Calculated properties

gas-phase abstraction Rh(MeCp)(chd) + H → Rh(cyclo[CH2CHCHCHCHCH])(MeCp) + H2, chd: 1,3-cyclohexadiene by PW6B95-D3(BJ)//ωB97X-D3(BJ) (remark: the same calculation in ωB97M-V missed its lab check on activation energies) → doublet TS enthalpy relative to isolated reactants (T = 298 K) -0.6 kJ mol⁻¹
the gas-phase protolysis Sn(CH3)2(OH)2 + H2O → Sn(CH3)(OH)3 + CH4 by CCSD(T)//ωB97X-D3(BJ) (remark: the same calculation in ωB97M-V missed its lab check on activation energies; its basis overbinds saddles with such heavy atoms, so the barrier is probably too low) → ΔH‡ (298 K, singlet path, vs. separated reactants) 127.7 kJ mol⁻¹
gas-phase protolysis of the titanium complex Ti(CH$_3$CH(CH$_3$)O)4 by N$_2$H$_4$ to give Ti(CH$_3$CH(CH$_3$)O)3(NH$_2$NH) + CH$_3$CH(CH$_3$)OH by PBE0-D3(BJ)//ωB97X-D3(BJ) (remark: the same calculation in ωB97M-V missed its lab check on activation energies; the saddle lies below the separated products) → ΔH‡ (298 K, singlet path, vs. separated reactants) 28.2 kJ mol⁻¹
gas-phase protolysis Rh(EtCp)(cod) + HCOOH → Rh(HCOO)(cod) + EtCpH, EtCpH: 1-ethylcyclopentadiene, cod: 1,5-cyclooctadiene by PW6B95-D3(BJ)//ωB97X-D3(BJ) (remark: the same calculation in ωB97M-V missed its lab check on activation energies; part of the path wasn't followed, so the barrier may be higher) → ΔH‡ (298 K, singlet path, vs. separated reactants) 103.9 kJ mol⁻¹
the gas-phase protolysis Zn(C2H5)2 + H2O2 → Zn(C2H5)(OOH) + C2H6 by ωB97M-V//ωB97X-D3(BJ) (remark: this method missed its lab check on activation energies) → ΔH‡ (298 K, singlet path, vs. separated reactants) 52.6 kJ mol⁻¹
gas-phase protolysis of the vanadium complex V(N(CH$_3$)$_2$)4 by CH$_3$OH to give V(N(CH$_3$)$_2$)3(CH$_3$O) + HN(CH$_3$)$_2$ by PW6B95-D3(BJ)//ωB97X-D3(BJ) (remark: the same calculation in ωB97M-V missed its lab check on activation energies) → doublet TS enthalpy relative to isolated reactants (T = 298 K) 13.6 kJ mol⁻¹
the gas-phase oxidative addition WCp2 + Cl2 → WCp2Cl2 by r2SCAN-D4//ωB97X-D3(BJ) (remark: the same calculation in ωB97M-V missed its lab check on activation energies; strong spin-orbit coupling is left out) → 298 K activation enthalpy for the triplet channel measured from the separated-reactant asymptote -14.6 kJ mol⁻¹
gas-phase reaction MoCl$_4$ + CH$_3$CH$_2$OH → Mo(CH$_3$CH$_2$O)Cl$_3$ + HCl by PBE0-D3(BJ)//ωB97X-D3(BJ) (remark: the same calculation in ωB97M-V missed its lab check on activation energies; the saddle lies below the separated products) → 298 K activation enthalpy for the triplet channel measured from the separated-reactant asymptote -11.3 kJ mol⁻¹
CpNiNO + HI → NiI(NO) + CpH (gas phase) by r2SCAN-D4//ωB97X-D3(BJ) (remark: the same calculation in ωB97M-V missed its lab check on activation energies; spin-contaminated) → ΔH‡ (298 K, singlet path, vs. separated reactants) 78.0 kJ mol⁻¹
gas-phase abstraction Sc(Me-amd)3 + H → Sc(CH3NC(CH3)NCH2)(Me-amd)2 + H2, Me-amd: N,N'-dimethylacetamidinate by PW6B95-D3(BJ)//ωB97X-D3(BJ) (remark: the same calculation in ωB97M-V missed its lab check on activation energies) → doublet TS enthalpy relative to isolated reactants (T = 298 K) -6.9 kJ mol⁻¹
gas-phase abstraction Ti(CH3)2Cp2 + NH2 → Ti(CH2)(CH3)Cp2 + NH3 by r2SCAN-D4//ωB97X-D3(BJ) (remark: the same calculation in ωB97M-V missed its lab check on activation energies) → doublet TS enthalpy relative to isolated reactants (T = 298 K) -7.5 kJ mol⁻¹
the gas-phase protolysis RuOF3I + HI → RuOF2I2 + HF by PW6B95-D3(BJ)//ωB97X-D3(BJ) (remark: the same calculation in ωB97M-V missed its lab check on activation energies) → ΔH‡ (298 K, singlet path, vs. separated reactants) 26.9 kJ mol⁻¹
Ga(CH$_3$)$_3$ + SiF$_4$ → Ga(CH$_3$)$_2$F + SiF$_3$CH$_3$ (gas-phase ligand exchange) by ωB97M-V//ωB97X-D3(BJ) (remark: not checked against measurements) → ΔH‡ (298 K, singlet path, vs. separated reactants) 65.1 kJ mol⁻¹
gas-phase protolysis RuCp2 + CH3C(O)OH → Ru(CH3C(O)O)Cp + CpH by PW6B95-D3(BJ)//ωB97X-D3(BJ) (remark: the same calculation in ωB97M-V missed its lab check on activation energies; the saddle lies below the separated products) → ΔH‡ (298 K, singlet path, vs. separated reactants) 194.7 kJ mol⁻¹
the gas-phase protolysis YCp3 + HCOOH → Y(HCOO)Cp2 + CpH by r2SCAN-D4//ωB97X-D3(BJ) (remark: the same calculation in ωB97M-V missed its lab check on activation energies) → ΔH‡ (298 K, singlet path, vs. separated reactants) -49.9 kJ mol⁻¹
gas-phase reaction RuOF$_4$ + H$_2$O$_2$ → RuO(OOH)F$_3$ + HF by CCSD(T)//ωB97X-D3(BJ) (remark: the same calculation in ωB97M-V missed its lab check on activation energies; its basis overbinds saddles with such heavy atoms, so the barrier is probably too low) → ΔH‡ (298 K, singlet path, vs. separated reactants) -8.9 kJ mol⁻¹